Simulation summary

r2SCAN ΔSCF on r2SCAN+rVV10 geometries predicts that a C atom (in C4H12NO3Si; bonded to 3 H and C; C-C 1.51 Å) of the adsorbed product of the step O-SiH2(NEt2)* + O3 → O-SiH2(NEtCHMe-OOOH)* (earlier: SiH2(NEt2)2 binds at O-H and loses NEt2 as HNEt2) on α-cristobalite SiO2(101) with 4.9 single silanols per nm² (coverage 0.61 per nm²) (remark: its lab check passed, but had no case like this; the product may have lower forms) has a binding energy E$_{b}$ of the carbon 1s level with respect to the vacuum level of the surface without adsorbates (calibrated to one measured line) of 290.83 eV.